Calculated properties

lukechangite-(Ce) (Na$_{3}$Ce$_{2}$(CO$_{3}$)$_{4}$F) by r2SCAN+U => bulk modulus B$_{0}$ 84 GPa
tetragonal Ba$_{8}$Sb$_{5}$Te [I$\bar{4}$] by r2SCAN+rVV10 => ⟨q$_{Bader}$⟩(Ba) 1.28 e, ⟨q$_{Bader}$⟩(Sb) -1.75 e, ⟨q$_{Bader}$⟩(Te) -1.43 e
CsNa2InBr6 [R3] by r2SCAN+rVV10 shifted to the HSE06 gap => ordinary index n$_{o}$ at 589 nm (E ⊥ c) 1.83, index of refraction for c-polarized light (589 nm) 1.84
monoclinic C$_{6}$H$_{12}$F$_{6}$N$_{2}$OSi [P2$_{1}$] by r2SCAN+rVV10 => silicon electric field gradient (V$_{zz}$) -0.91 ×10²¹ V/m², η of the EFG at Si 0.27, oxygen electric field gradient (V$_{zz}$) -13.9 ×10²¹ V/m², η of the EFG at O 0.79, magnitude of the O quadrupole coupling constant 8.60 MHz, highest-frequency O NQR line 2.35 MHz